DFT results

FePtNi (space group P4mm, tetragonal), neutral Pt on the Fe site (Pt_Fe) (14-fold site), 24-atom cell by DFT-r2SCAN -> mean radial displacement of the defect's first coordination shell (positive outward) 0.041 angstrom, max. displacement of host atoms 0.104 angstrom
Ca2Zn6Si3 (space group P31m, trigonal), neutral Si on the Zn site (Si_Zn) (4-fold site), 33-atom cell by DFT-r2SCAN -> mean radial displacement of the defect's first coordination shell (positive outward) -0.018 angstrom, max. displacement of host atoms 0.117 angstrom
Ga6AlP3As4 (space group Imm2, orthorhombic), neutral Al on the P site (Al_P) (site 3 of 3), 28-atom cell by DFT-PBEsol -> mean radial displacement of the defect's first coordination shell (positive outward) 0.106 angstrom, max. displacement of host atoms 0.108 angstrom
BaB2SiSe6 (space group P1, triclinic), neutral missing Se atom (v_Se) (site 4 of 6), 30-atom cell by DFT-r2SCAN -> mean radial displacement of the defect's first coordination shell (positive outward) -0.397 angstrom, max. displacement of host atoms 0.620 angstrom
MgCdSe2 (space group Pmc21), neutral Se vacancy (site 2 of 2), 32-atom cell by DFT-PBEsol -> mean radial displacement of the defect's first coordination shell (positive outward) -0.322 angstrom, max. displacement of host atoms 0.751 angstrom
AgAsS (space group Pnma), neutral As-on-S antisite, 48-atom cell by DFT-r2SCAN -> mean radial displacement of the defect's first coordination shell (positive outward) 0.028 angstrom, max. displacement of host atoms 0.102 angstrom
Mg2Zn2Se3Te (space group Cm, monoclinic), neutral missing Mg atom (v_Mg) (site 1 of 2), 32-atom cell by DFT-r2SCAN -> mean radial displacement of the defect's first coordination shell (positive outward) -0.116 angstrom, max. displacement of host atoms 0.158 angstrom
Sn4SeTe3 (space group P2/c, monoclinic), neutral missing Te atom (v_Te) (site 3 of 3), 32-atom cell by DFT-r2SCAN -> mean radial displacement of the defect's first coordination shell (positive outward) -0.604 angstrom, max. displacement of host atoms 3.113 angstrom